Calculated properties

formula & method & remark & result \\
\hline
CrW on amorphous ZrO2 & r²SCAN with HSE06 band edges & a learned potential made the glass; doubtful & φ$_{Bp}$ 3.79 eV \\
2D heterostructure GaS/GeH & HSE06 with r²SCAN's spin-orbit shift & - & calculated E$_g$(GeH) 1.95 eV; calculated E$_g$(GaS) 3.30 eV \\
CoSi$_2$/ZnS(001) metal-semiconductor junction & r²SCAN with HSE06 band edges & this method failed a lab check: a barrier's change between two contacts on one III–V crystal; this method failed a lab check: a barrier's change between two nitrides or other such compounds on Si or Ge & φ$_{Bn}$ 1.76 eV; φ$_{Bp}$ 1.60 eV \\
Pnma YScO3(100) on Fm-3m KF(100) & r²SCAN+rVV10 & - & interface separation energy 0.706 J/m^2; minimum atom–atom distance between film and substrate 2.13 Å; interfacial dipole 2.61 eV \\